Computed values

Calculations on a surface Co atom (bonded to H and 9 Co; level with the adsorbate-free surface's top heavy atom; one of 2 alike) beside reacted SiH3Cl (split into ClH2Si (on Co) and H (on Co)) on Co(0001) (clean surface) (adsorbed at a surface density of 1.19 × 10¹⁴ per cm²) with RPBE ΔSCF on r2SCAN+rVV10 geometries (remark: its lab check passed, but had no case like this; other products may be lower; about the mean of a spin-split line) yield a binding energy offset of the cobalt 2p3/2 photoemission peak from the substrate's own peak of -0.14 eV.